DFT results

OH-terminated α-cristobalite SiO2(101) with 4.9 single Si-OH groups per nm², band of the bend of OH bonded to Si (mixed with the motion of the slab's own bonds; the 3rd highest in wavenumber of 3 such; one mode per cell) at the reacting site after the step O-H* + HfCp(NMe2)3 → O-Hf(C5H5)(NMe2)2* + HNMe2, computational cell 1.6 nm² in area / r²SCAN+rVV10 (remark: the product may have lower forms) / weight of the assigned motion in the band: 60 %